Computed values

Zr3Ti2N5 in C2/m, W substituting for Zr (site 1 of 2), 1 in 15 / DFT-r2SCAN / N(E) within ~0.4 eV of EF 0.377 states/eV per atom
Ta3WS7Se in Cm / DFT (LDA) / N(E) within ~0.4 eV of EF 0.515 states/eV per atom
YNi4Ga6 in P-6m2, neutral gallium vacancy defect (12-fold site), 33 atoms per supercell / DFT-HSE06 / N(E) within ~0.4 eV of EF 0.321 states/eV per atom
TaTi5Fe2 in P-4m2 / DFT-PBEsol / N(E) within ~0.4 eV of EF 1.392 states/eV per atom
SrScPd2Al in I-4m2 / HISS / N(E) within ~0.4 eV of EF 0.520 states/eV per atom
Pt6AgIn in P4/mmm, neutral platinum antisite on the indium site, 32 atoms per supercell / TM / N(E) within ~0.4 eV of EF 0.891 states/eV per atom
ordered CaRh2In0.5Ga1.5 in P-4m2, neutral rhodium antisite on the gallium site (5-fold site), 30 atoms per supercell / N12 / N(E) within ~0.4 eV of EF 0.537 states/eV per atom
monoclinic BaIrO3 in C2/m, substitutional copper on the iridium site (site 2 of 4), site fraction 1/6 / DFT-PBEsol / N(E) within ~0.4 eV of EF 0.572 states/eV per atom / near-EF spin polarization -1.44 % / total magnetization of the cell 0.977 μB / highest spin magnetic moment among all atomic sites 0.350 μB
LiNi2P2 in I4/mmm, neutral phosphorus vacancy defect, 25 atoms per supercell / DFT-PBEsol / N(E) within ~0.4 eV of EF 0.528 states/eV per atom
MgTi2Ir2Co2Al in P-4m2 / GAM / N(E) within ~0.4 eV of EF 0.419 states/eV per atom / near-EF spin polarization 48.49 % / highest spin magnetic moment among all atomic sites 0.835 μB
Sr4Zn in Pm-3m, substitutional gallium on the zinc site, site fraction 1/8 / DFT-r2SCAN / N(E) within ~0.4 eV of EF 1.253 states/eV per atom
Pd6NiAu2Sn6 in P3m1 / DFT (LDA) / N(E) within ~0.4 eV of EF 0.407 states/eV per atom
ScPdNi4 in F-43m, substitutional yttrium on the scandium site, site fraction 1/4 / revTPSS / N(E) within ~0.4 eV of EF 1.280 states/eV per atom
Mn5Si3-type Zr5Si3, substitutional lead on the silicon site, 16.7% Pb doping / DFT-r2SCAN / N(E) within ~0.4 eV of EF 0.511 states/eV per atom
Co7P4 in P-6m2, neutral H interstitial, 33-atom cell / DFT-r2SCAN / N(E) within ~0.4 eV of EF 0.471 states/eV per atom / near-EF spin polarization -25.12 % / total magnetization of the cell 7.735 μB / highest spin magnetic moment among all atomic sites 1.559 μB
PtCu5 in P4/mmm / DFT-HSE06 / N(E) within ~0.4 eV of EF 0.249 states/eV per atom
TiAlN2 in I-42d / DFT (LDA) / N(E) within ~0.4 eV of EF 0.517 states/eV per atom
L12 TiPd3, substitutional zinc on the palladium site, site fraction 1/24 / PBEsol+SOC / N(E) within ~0.4 eV of EF 1.100 states/eV per atom
TaWMo14 in P4/mmm, substitutional hafnium on the molybdenum site (site 3 of 5), site fraction 1/28 / DFT-HSE06 / N(E) within ~0.4 eV of EF 0.388 states/eV per atom
Cr in Pm-3n, Ru substituting for Cr (12-fold site), 1 in 32 / mBEEF / N(E) within ~0.4 eV of EF 0.758 states/eV per atom
SrAuZn2Ga in I4mm / DFT-r2SCAN / N(E) within ~0.4 eV of EF 0.434 states/eV per atom
Ba2IrCuO6 in Fm-3m, Ag substituting for Cu, 1 in 4 / DFT-PBEsol (remark: doubtful) / N(E) within ~0.4 eV of EF 0.621 states/eV per atom / near-EF spin polarization 1.62 % / total magnetization of the cell 7.085 μB / highest spin magnetic moment among all atomic sites 1.079 μB
In2AlSb3 in P1, substitutional magnesium on the aluminum site, site fraction 1/6 / DFT (LDA) / N(E) within ~0.4 eV of EF 0.399 states/eV per atom
CuAuSn in I4/mmm / HISS / N(E) within ~0.4 eV of EF 0.228 states/eV per atom